* Si(001)/SiO<sub>2</sub> system, Si dangling bond (backed by three Si, a centre of the Pb family) near the interface, 0.9 Å into the Si from interface 1, total charge 0, reaction: Si-F + H2O → Si-OH + HF: r2SCAN+rVV10 + transition-state theory with a kT/h prefactor (remark: one path at one site in one model; the reactants have a lower arrangement; not checked against measurements) log₁₀ of the forward reaction rate (s⁻¹) including zero-point energy at 125 °C 2.9, log₁₀ of the forward reaction rate (s⁻¹) including zero-point energy at 400 °C 7.2
* V_O near the Si<sub>4</sub>O<sub>5</sub>N<sub>2</sub>/Si(001) interface, 1.3 Å into the Si from interface 2, total charge 0, reaction: Si-Si + H2 → Si-H + H-Si: RPBE + transition-state theory with a kT/h prefactor (remark: one path at one site in one model; not checked against measurements) log₁₀ of the forward reaction rate (s⁻¹) including zero-point energy at 125 °C 1.2, log₁₀ of the forward reaction rate (s⁻¹) including zero-point energy at 400 °C 6.2, base-10 logarithm of the reverse rate constant (s⁻¹) including zero-point energy at 125 °C -2.1, base-10 logarithm of the reverse rate constant (s⁻¹) including zero-point energy at 400 °C 4.3
* near-interface Al-O bond (regular, non-defective) in the Al<sub>2</sub>SiO<sub>5</sub>/GaN(0001) stack, 1.4 Å into the amorphous Al2SiO5 from interface 1, the Ga face, (0001), of GaN against Al2SiO5, total charge 0, reaction: among the atoms of Al-O + HF, a step that breaks O-H, O-Al, O-Al, Al-F, Al-O and Al-F and forms O-H, Al-O, Al-F and Al-O: r2SCAN+rVV10 + transition-state theory with a kT/h prefactor (remark: one path at one site in one model; a more direct path may be much lower; an end point may not be fully relaxed; more than one step, with one saddle converged; not checked against measurements) log₁₀ of the forward reaction rate (s⁻¹) including zero-point energy at 125 °C 2.0, log₁₀ of the forward reaction rate (s⁻¹) including zero-point energy at 400 °C 6.7
* near-interface N dangling bond back-bonded to three Ga for SiO<sub>2</sub> on polar Al<sub>0.25</sub>Ga<sub>0.75</sub>N faces, 0.9 Å into the Al0.25Ga0.75N from interface 2, the N face, (000-1), of Al0.25Ga0.75N against SiO2, total charge 0, reaction: N-H → bare N + H on a nearby anion: HSE06 + transition-state theory with a kT/h prefactor (remark: one path at one site in one model; not checked against measurements) log₁₀ of the forward reaction rate (s⁻¹) including zero-point energy at 125 °C -0.1, log₁₀ of the forward reaction rate (s⁻¹) including zero-point energy at 400 °C 5.4, base-10 logarithm of the reverse rate constant (s⁻¹) including zero-point energy at 125 °C 9.6, base-10 logarithm of the reverse rate constant (s⁻¹) including zero-point energy at 400 °C 11.2
* threefold-coordinated In atom (two P neighbors, one O neighbor, one dangling bond) near the Al<sub>2</sub>O<sub>3</sub>/In-terminated InP(001) interface, 0.4 Å into the InP from interface 2, the lower cation-terminated (001) face of InP against Al2O3, total charge 0, reaction: In• + HCl → In-Cl + H: RPBE + transition-state theory with a kT/h prefactor (remark: one path at one site in one model; the released atom ends up bonded, not free; may include a change elsewhere in the stack; not checked against measurements) log₁₀ of the forward reaction rate (s⁻¹) including zero-point energy at 125 °C 10.9, log₁₀ of the forward reaction rate (s⁻¹) including zero-point energy at 400 °C 12.0, base-10 logarithm of the reverse rate constant (s⁻¹) including zero-point energy at 125 °C -3.9, base-10 logarithm of the reverse rate constant (s⁻¹) including zero-point energy at 400 °C 3.2
* SiO<sub>2</sub> on Si<sub>0.75</sub>Ge<sub>0.25</sub>(110) pseudomorphic to Si, Si dangling bond (backed by three Si, a centre of the Pb family) near the interface, 0.7 Å into the Si0.75Ge0.25 from interface 2, total charge 0, reaction: Si• + HF → Si-F + H: r2SCAN + transition-state theory with a kT/h prefactor (remark: one path at one site in one model; the released atom ends up bonded, not free; not checked against measurements) log₁₀ of the forward reaction rate (s⁻¹) including zero-point energy at 125 °C 3.7, log₁₀ of the forward reaction rate (s⁻¹) including zero-point energy at 400 °C 7.7, base-10 logarithm of the reverse rate constant (s⁻¹) including zero-point energy at 125 °C -1.7, base-10 logarithm of the reverse rate constant (s⁻¹) including zero-point energy at 400 °C 4.5
* threefold-coordinated Si atom with one dangling bond and three C neighbours, near the interface between SiO<sub>2</sub> and the polar (0001) and (000-1) faces of 4H-SiC (model no. 3), 0.6 Å into the 4H-SiC from interface 1, the Si face, (0001), of 4H-SiC against SiO2, total charge 0, reaction: Si• + NH3 → Si-NH2 + H: RPBE + transition-state theory with a kT/h prefactor (remark: one path at one site in one model; the bonds that change differ from those named; the released atom ends up bonded, not free; not checked against measurements) log₁₀ of the forward reaction rate (s⁻¹) including zero-point energy at 125 °C 6.3, log₁₀ of the forward reaction rate (s⁻¹) including zero-point energy at 400 °C 9.3, base-10 logarithm of the reverse rate constant (s⁻¹) including zero-point energy at 125 °C -3.8, base-10 logarithm of the reverse rate constant (s⁻¹) including zero-point energy at 400 °C 3.2
* ordinary Si-Si bond close to the interface of SiO<sub>2</sub> with Si<sub>0.5</sub>Ge<sub>0.5</sub>(001) coherently strained to Si, 1.6 Å into the Si0.5Ge0.5 from interface 1, total charge 0, reaction: Si-Si + HCl → Si-Cl + H-Si: RPBE + transition-state theory with a kT/h prefactor (remark: one path at one site in one model; more than one step, with one saddle converged; not checked against measurements) log₁₀ of the forward reaction rate (s⁻¹) including zero-point energy at 125 °C -2.7, log₁₀ of the forward reaction rate (s⁻¹) including zero-point energy at 400 °C 3.9, base-10 logarithm of the reverse rate constant (s⁻¹) including zero-point energy at 125 °C 5.8, base-10 logarithm of the reverse rate constant (s⁻¹) including zero-point energy at 400 °C 8.9
* Ge DB backed by three Ge atoms near the Ge(001)/Al<sub>2</sub>O<sub>3</sub> interface, 0.6 Å into the Ge from interface 2, the lower (001) face of Ge against Al2O3, total charge -1, reaction: Ge-H + H in a bond of the channel → bare Ge + H2: r2SCAN + transition-state theory with a kT/h prefactor (remark: one path at one site in one model; the bonds that change differ from those named; not checked against measurements) log₁₀ of the forward reaction rate (s⁻¹) including zero-point energy at 125 °C 7.5, log₁₀ of the forward reaction rate (s⁻¹) including zero-point energy at 400 °C 9.9
* V_O near the HfSiO<sub>4</sub>/Si(001) interface, 0.9 Å into the amorphous HfSiO4 from interface 1, the upper (001) face of Si against HfSiO4, total charge +1, reaction: among the atoms of Si-H-Si, a step that breaks Si-H and forms Si-Si, O-Hf and O-H: HISS + transition-state theory with a kT/h prefactor (remark: one path at one site in one model; a more direct path may be much lower; not checked against measurements) log₁₀ of the forward reaction rate (s⁻¹) including zero-point energy at 125 °C -6.8, log₁₀ of the forward reaction rate (s⁻¹) including zero-point energy at 400 °C 1.5, base-10 logarithm of the reverse rate constant (s⁻¹) including zero-point energy at 125 °C -7.3, base-10 logarithm of the reverse rate constant (s⁻¹) including zero-point energy at 400 °C 1.2
* a Ga dangling bond (backed by three N) near the interface of SiO2 on GaN(1-100), 0.7 Å into the GaN from interface 2, total charge 0, reaction: Ga• + HF → Ga-F + H: LC-ωPBE + transition-state theory with a kT/h prefactor (remark: one path at one site in one model; an end point may not be fully relaxed; more than one step, with one saddle converged; not checked against measurements) log₁₀ of the forward reaction rate (s⁻¹) including zero-point energy at 125 °C -6.4, log₁₀ of the forward reaction rate (s⁻¹) including zero-point energy at 400 °C 1.7, base-10 logarithm of the reverse rate constant (s⁻¹) including zero-point energy at 125 °C -1.3, base-10 logarithm of the reverse rate constant (s⁻¹) including zero-point energy at 400 °C 4.7
* an As dangling bond (backed by one As, one Ga and one In) near the interface of Al2O3 on As-terminated In0.5Ga0.5As(001), 1.4 Å into the In0.5Ga0.5As from interface 2, the lower As-terminated (001) face of In0.5Ga0.5As against Al2O3, total charge 0, reaction: among the atoms of As-H + HF, a step that breaks As-H, As-H and Al-F and forms As-F and H-H: RPBE + transition-state theory with a kT/h prefactor (remark: one path at one site in one model; a more direct path may be much lower; more than one step, with one saddle converged; no saddle lies above both ends; not checked against measurements) log₁₀ of the forward reaction rate (s⁻¹) including zero-point energy at 125 °C -9.2, log₁₀ of the forward reaction rate (s⁻¹) including zero-point energy at 400 °C 0.1